Formula, Space group, System, Method, Remark, Result
Sc4GeSe3, I4/mmm, -, r²SCAN, -, shear modulus 56 GPa; Young's modulus 138 GPa
NaNbS2, P63/mmc, -, r²SCAN, -, lattice thermal conductivity along a at 300 K by the Boltzmann equation in r2SCAN 18.91 W/(m K); lattice thermal conductivity along b at 300 K by the Boltzmann equation in r2SCAN 18.91 W/(m K); lattice thermal conductivity along c at 300 K by the Boltzmann equation in r2SCAN 4.64 W/(m K); free path beyond which half of the heat is carried at 300 K by the Boltzmann equation in r2SCAN 36.7 nm; mean lattice thermal conductivity with one isotope of each element at 300 K by the Boltzmann equation in r2SCAN 14.23 W/(m K); share of the heat-carrying phonons' scattering that is by four-phonon collisions at 300 K by the Boltzmann equation in r2SCAN 7.7 %
Li2PdIn, F-43m, (210) surface, r²SCAN+rVV10, -, work function 3.52 eV
Laves phase KBi2, -, (111) surface, r²SCAN+rVV10, -, work function 2.70 eV
pyrochlore Hg2Ni2OF6, -, -, r²SCAN, -, net moment 0.00 μB per atom
2H-SnS2, P-3m1, -, "AMSET without the carriers' screening of phonons (r²SCAN's bands fitted to HSE06's, with spin-orbit coupling)", -, mobility of electrons at 600 K by AMSET 24 cm²/(V s); peak power factor with electrons at 600 K by AMSET 17.7 μW/(cm K²); Seebeck coefficient with 10¹⁹ electrons per cm³ at 600 K by AMSET -420 μV/K; peak figure of merit with electrons at 600 K for an assumed lattice 0.70; mobility of electrons at 600 K by AMSET along the second-best axis 28 cm²/(V s); rate at which polar phonons scatter electrons in the pure crystal at 600 K 155.8 per ps
NaBO2, R-3c, "wavelength: 248, thickness: 2000, diameter: 50, bias: 3, gap: HSE06, bands: semilocal, hole mobility: 0.5", "HSE06, without spin-orbit coupling", with an input set by hand, calculated band gap in the photodiode 6.04 eV
Sc2ZrN3, P-3m1, -, r²SCAN, -, bulk modulus 228 GPa
Hf2ZrO, Cc, -, r²SCAN+rVV10, -, volume 17.3 Å³ per atom
Li2CdSnS4, Pmn21, -, r²SCAN+rVV10, -, energy of formation -1.01 eV per atom
Ti3Zn2O, P4132, (221) surface, r²SCAN+rVV10, -, surface energy 2.18 J/m²
Sr3Ga2P4, C2/c, (001) surface, r²SCAN, -, surface energy 0.67 J/m²
Ba5SiI4, I4/m, -, r²SCAN, -, root-mean-square Fermi velocity 5.30 10⁵ m/s; plasma frequency along a 2.54 eV; plasma frequency along b 2.54 eV; plasma frequency along c 3.13 eV
Be2Sn2As3P, C2, -, r²SCAN, -, energy of formation -0.26 eV per atom
Hf2Zr3N4, P-3m1, -, "r²SCAN, for the best-conducting or the mean polarisation", above a zero of ε1 at 3.23 eV that is too damped to count, energy of the lowest plasmon for the best-conducting or the mean polarisation 16.28 eV
Nd(OH)2F, P21/m, -, r²SCAN+rVV10, -, volume 10.5 Å³ per atom